Computed values

formula	symmetry	system	method	result
WO2	Fm-3m	+0.5% biaxial strain in the (001) plane	DFT (LDA)	calculated band gap 0.0 eV
BaY3Al8	P3m1	-	DFT-r2SCAN	resistivity from phonons at 300 K (in the basal plane) 54.34 μΩ cm; resistivity from phonons at 300 K (along c) 40.71 μΩ cm; electron-phonon coupling constant λ 0.495; electrons' mean free path at 300 K 4.474 nm
cubic Re₂CoGa	F4̄3m	-	DFT (LDA)	density of states within about 0.2 eV of the Fermi level 0.605 states/eV per atom; mean Fermi velocity 2.771 10⁵ m/s; spin polarisation near the Fermi level -1.45 %; largest spin moment on one atom 1.254 μB
triclinic PdO₂F₂	P1̄	-	vdW-DF-cx	volume 13 Å³ per atom